| formula | space group | theory | mixing enthalpy with respect to Ibam BeCl2 and Ibam BeBr2 [meV/atom] |
|---|---|---|---|
| BeBrCl | #46 | PET-OMAD-S+D3(BJ) (machine-learned potential) | 2.140 |